{"compound": "In₄Ga₃AlSb₈", "space_group": "Cm, No. 8", "system": "neutral In-on-Ga antisite defect (site 2 of 3), 32-atom cell, from the pure elements", "method": "r2SCAN+rVV10", "remark": "doubtful: it includes the strain energy of another functional's geometry", "formation energy [eV]": -0.12}
{"compound": "ZrSnSe2S2", "space_group": "P-4", "system": "neutral Sn vacancy (next to 4 Se), 24-atom cell, from the pure elements", "method": "r²SCAN", "formation energy [eV]": 2.73}
{"compound": "RhNi₃Ge₄", "space_group": "Pm, No. 6", "system": "neutral missing Ni atom (site 1 of 3), 32-atom cell, from the pure elements", "method": "GGA-PBEsol", "formation energy [eV]": 1.47}
{"compound": "ordered Cd₀.₅Hg₀.₅Te", "space_group": "P2₁/c, No. 14", "system": "neutral missing Te atom (site 2 of 2), 32-atom cell, from the pure elements", "method": "HSE06+D3(BJ)", "remark": "doubtful: it includes the strain energy of another functional's geometry", "formation energy [eV]": 1.94}
{"compound": "Sc₂In₃Ga₃N₈", "space_group": "Cm, No. 8", "system": "neutral missing Ga atom (site 1 of 3), 32-atom cell, from the pure elements", "method": "optB88-vdW", "remark": "doubtful: it includes the strain energy of another functional's geometry", "formation energy [eV]": 6.70}
{"compound": "SnGe2Te3", "space_group": "P3m1", "system": "neutral O interstitial, 24-atom cell, from the pure elements", "method": "MACE-MPA-0 (machine-learned potential)", "remark": "doubtful: it includes the strain energy of another functional's geometry", "formation energy [eV]": -1.31}
{"compound": "Zr3CoPtNiAl3", "space_group": "P3", "system": "neutral Zr-on-Al antisite, 27-atom cell, from the pure elements", "method": "r2SCAN+rVV10", "formation energy [eV]": 1.70}
{"compound": "ScIn₂AlN₄", "space_group": "P2/m, No. 10", "system": "neutral missing In atom (site 1 of 2), 32-atom cell, from the pure elements", "method": "SevenNet-0 (machine-learned potential)", "formation energy [eV]": 0.66}
{"compound": "Zr₂TiPdTe₈", "system": "neutral missing Te atom (site 6 of 8) in a sheet, 36-atom cell, from the pure elements", "method": "r2SCAN+D3(BJ)", "formation energy [eV]": 2.28}
{"compound": "ScHfCu", "space_group": "I4mm", "system": "neutral Hf interstitial, 27-atom cell, from the pure elements", "method": "PET-OMat-S (machine-learned potential)", "formation energy [eV]": 2.94}
{"compound": "HgGa₂Se₃Te", "space_group": "P1, No. 1", "system": "neutral missing Ga atom (site 2 of 2), 35-atom cell, from the pure elements", "method": "LDA", "remark": "doubtful: it includes the strain energy of another functional's geometry", "formation energy [eV]": 2.96}
{"compound": "Pb₆SeTe₅", "space_group": "Pmmm, No. 47", "system": "neutral missing Pb atom (site 1 of 4), 24-atom cell, from the pure elements", "method": "HSE", "remark": "doubtful: it includes the strain energy of another functional's geometry", "formation energy [eV]": 2.49}
{"compound": "HfSn₃O₈", "space_group": "Cm, No. 8", "system": "neutral interstitial O, 36-atom cell, from the pure elements", "method": "GGA-PBEsol", "formation energy [eV]": 1.18}
{"compound": "Hf₂Ti₂Al₃", "space_group": "Cmmm, No. 65", "system": "neutral Al-on-Ti antisite defect, 28-atom cell, from the pure elements", "method": "r²SCAN", "formation energy [eV]": 0.71}
{"compound": "KTiF₂Cl₂", "space_group": "P4/mmm, No. 123", "system": "neutral missing K atom, 24-atom cell, from the pure elements", "method": "SevenNet-0 (machine-learned potential)", "formation energy [eV]": 2.04}
{"compound": "Ga₄Al₃As₇", "space_group": "Imm2, No. 44", "system": "neutral interstitial Al, 28-atom cell, from the pure elements", "method": "GGA-PBEsol", "formation energy [eV]": 2.92}